Simulation summary

| crystal | symmetry | system | method | remark | result |
|---|---|---|---|---|---|
| amorphous ternary oxide containing indium and zinc in a mole ratio of 1 to 2 | - | O atom (bonded to 2 In and 2 Zn; 2.84 Å from the defect) at an O vacancy holding one H (charge -1; as H on metal; the missing O was bonded to 2 In and 2 Zn; nearest metals Zn at 1.9 Å, In at 2.1 Å, Zn at 2.4 Å, In at 2.5 Å and Zn at 2.9 Å) | r2SCAN | not checked against measurements; a learned potential made the glass; it may ionize in a larger cell; metals trap two of the electrons, and in HSE06 such forms are almost never as stable as charge +1; includes a lasting rearrangement of the glass; without the cell's charged background, about 0.2 eV higher per unit of positive charge; with the core hole its sign may differ | initial-state O 1s binding-energy shift (relative to its element's mean in the defect-free film) 0.16 eV; initial-state O 1s binding-energy shift (relative to the same atom without the defect) 0.29 eV |
| Pt2Si | I4/mmm | - | PBEsol on rescaled r2SCAN geometries | not checked against measurements | bulk ballistic conductance per area at 300 K (along [11-1]) 0.813 ×10¹⁵ S/m² |
| Se-substituted GaAlAs2 (P-4m2, 6.25% of the As sublattice, dopant concentration 1.4×10²¹ cm⁻³) | - | ordered alloy, periodic dopants in charge state q = 0, undoped lattice parameters from r2SCAN, w/o SOC | LAK on r2SCAN geometries | the same calculation in HSE06 missed its lab check | calculated change in the band gap on doping (between the host-like band edges) 0.009 eV |
| gas-phase dissociative ionization e⁻ + B(CH2Ph)Cl2 → B(CH2Ph)Cl⁺ (rearranged) + Cl + 2 e⁻ | - | - | CCSD(T)//ωB97X-D3(BJ) | not checked against measurements | thermochemical threshold energy at 0 K 11.48 eV |
| hafnium orthosilicate (HfSiO4) | I41/amd | Ti atom occupying a Hf lattice site adjacent to an Al atom occupying a Si lattice site (Ti_{Hf}–Al_{Si}), charge 0, spin 1/2, about Cs symmetry, nucleus: Ti with 8 O at 1.93 to 2.31 Å, part of the defect, 2.12 Å from the atom with the most spin | r2SCAN on HSE06 geometries | not checked against measurements | quadrupole coupling eQVzz/h of ⁴⁷Ti 27.9 MHz |
| adsorbed atomic H on Si-terminated, (112)-oriented tetragonal MoSi2 predosed with O to a coverage of 7.3 × 10¹⁴ atoms/cm² | - | A = 1.24 nm² | rev-vdW-DF2 | the surface itself rearranges; the layer rearranges into a lower form than its reference; may include a further rebuilding of the surface | net Bader charge on the adsorbate -0.45 e; highest harmonic wavenumber of the adsorbate 1523 cm-1 |
| bare Rh(111) | - | band of the rock of CH3 bonded to N (the highest in wavenumber of 3 such; one mode per cell) at the reacting site before the step NMe2* + H* → HNMe2 (earlier: HNMe2 dissociates at a bond to H), 1.0 nm² cell | r2SCAN+rVV10 | not checked against measurements | infrared intensity (per cell, field normal to the surface) 0.7 km/mol |
| Ru(0001), with a quarter layer of O in hcp hollows (2×2) | - | band of the C-C stretch of CH bonded to two C and Ru (mixed with the bend of CH bonded to two C and Ru; the 2nd highest in wavenumber of 4 such; 2 modes per cell) at the reacting site after the step RuCp2 → Ru(C5H5)* + C5H5*, 1.0 nm² cell | rev-vdW-DF2 | such values missed their lab check in r2SCAN+rVV10; another conformer than in r2SCAN+rVV10; the product may have lower forms | harmonic wavenumber (intensity-weighted mean) 1288 cm-1 |